First-principles data

Calculations on missing O atom with H added, near the boundary of amorphous SiO2 on amorphous InGaZnO4 (model 2) (z = 0.4 Å into amorphous SiO2, with z = 0 at interface 1) with HISS (remark: one site in one model; a metastable level in HSE06; the same calculation in HSE06 missed its lab check) yield a thermodynamic transition level ε(0/-1) relative to the valence band maximum of amorphous InGaZnO4 of 3.27 eV.